| crystal | space group | system | theory | remark | ΔEf relative to the most stable N site (Ti-rich limit set by E_f = 0 for a native defect) [eV] | ΔEf relative to the most stable N site (Si-rich limit set by E_f = 0 for a native defect) [eV] | relative formation energy of N (most stable site = 0) at chemical potentials midway between the two limits [eV] |
|---|---|---|---|---|---|---|---|
| TiSi2 | Fddd | off-center N on Si's site, with a the shortest axis and c the longest | DFT-PBEsol | not checked against measurements | 0.61 | 2.37 | 1.49 |